Crystal  Symmetry  Case  Theory  Remark  Result
WMo2S3Te3  Cm  sheet, 2 layers  r2SCAN+rVV10  -  cleavage energy 0.5 J/m2
YCu<sub>2</sub>Ga<sub>2</sub>(1 0 0) surface  #129  8.1 Å thin film  r²SCAN  doubtful  density of states within about 0.2 eV of the Fermi level 0.449 states/eV per atom
LuFe<sub>4</sub>B  #191  neutral antisite lutetium on the iron sublattice (Lu<sub>Fe</sub>) (12-fold site), 36-atom supercell  PBEsol  -  density of states within about 0.4 eV of the Fermi level 0.904 states/eV per atom; spin polarisation near the Fermi level -19.98 %; net spin moment of the cell 36.63 μB; largest spin moment on one atom 2.187 μB
GeRhTe<sub>3</sub>  #148  -  rVV10  doubtful: it relaxed to a cell whose proportions differ from the given one's by over 8%  elastic constant C33 30.49 GPa; elastic constant C44 10.11 GPa; Poisson's ratio (Hill average) 0.309
Ga<sub>6</sub>P<sub>4</sub>AsSb  #6  substitutional sulfur impurity at the arsenic site (S<sub>As</sub>), 1/4 substitution  HSE06  -  calculated widest gap near the Fermi level 1.117 eV; calculated gap between filled and empty levels 0.000 eV
NiBi<sub>2</sub>(1 1 0) surface  #205  9.2 Å thin film  HSE06  doubtful: it includes the strain energy of another functional's geometry  surface energy 0.5 J/m2
La<sub>4</sub>Zn<sub>4</sub>SiGe<sub>3</sub>  #5  -  MACE-MPA-0 (machine-learned potential)  -  volume 23 Å³/atom
YSi<sub>2</sub>  -  film with its surfaces parallel to the (110) planes, ~8 Å thick, outermost Y replaced by Lu  r²SCAN  -  density of states within about 0.2 eV of the Fermi level 0.417 states/eV per atom
InNH5OF4  P-1  neutral H vacancy (site 3 of 5), 24-atom cell  HSE06  -  calculated gap between filled and empty levels 3.964 eV; net spin moment of the cell 1 μB; largest spin moment on one atom 0.650 μB
Ta<sub>2</sub>WMo<sub>6</sub>(0 0 1) surface  #12  9.8 Å thin film  HSE06  -  calculated band gap 0.0 eV
cubic TaC  -  substitutional rhenium impurity at the tantalum site (Re<sub>Ta</sub>), 1/16 substitution  r²SCAN  -  density of states within about 0.4 eV of the Fermi level 0.313 states/eV per atom
La2Pd3NiGa2  P3m1  neutral Pd interstitial, 32-atom cell, from the pure elements  MS-PBEl  doubtful: it includes the strain energy of another functional's geometry  formation energy -0.4 eV
MgHgTe2  Pmn21  (100) surface, 6.9 Å film  HSE06  -  electron affinity 3.5 eV
Ba<sub>2</sub>PtPdGa<sub>6</sub>  #166  neutral palladium vacancy (V<sub>Pd</sub>), 40-atom supercell  rev-vdW-DF2  -  density of states within about 0.4 eV of the Fermi level 0.357 states/eV per atom
AgCu2GaS4  I-42m  Sn substituting for Ga, 1 in 4  PBEsol  -  density of states within about 0.4 eV of the Fermi level 0.568 states/eV per atom
Zr<sub>2</sub>TaSe<sub>6</sub>  -  neutral zirconium vacancy (V<sub>Zr</sub>) in a sheet, pure-element reservoirs, 36-atom supercell  HSE06  doubtful: it includes the strain energy of another functional's geometry  formation energy 4.0 eV